At the RPBE on r²SCAN geometries level, Cr diffusing interstitially in Ta₄N₅ (space group I4/m, No. 87) (remark: not checked against measurements; a lower path may be missing) shows an energy barrier for migration parallel to [001] of 4.43 eV, an upper bound on the migration barrier for three-dimensional diffusion of 4.91 eV and a solution energy at the highest saddle point, relative to bulk Cr of 6.15 eV.